Calculated properties

formula  case  theory  remark  initial-state contribution to the O 1s binding energy shift from the average over O atoms in the defect-free film [eV]  initial-state O 1s core-level binding energy shift relative to the same atom in the defect-free structure [eV]
glassy InGaZnO4  O atom (neighbours Ga at 1.82 Å (which has 4 O), Ga at 1.86 Å (4 O), In at 2.23 Å (6 O); 2.54 Å from the defect) at an O vacancy holding one H (charge +1; as H on metal; the missing O was bonded to 1 In, 1 Ga and 2 Zn; nearest metals Ga at 2.0 Å, Zn at 2.2 Å, Zn at 2.4 Å, In at 3.0 Å and Ga at 3.1 Å)  r²SCAN  not checked against measurements; a learned potential made the glass; without the cell's charged background, about 0.2 eV higher per unit of positive charge; with the core hole its sign may differ  0.38  0.66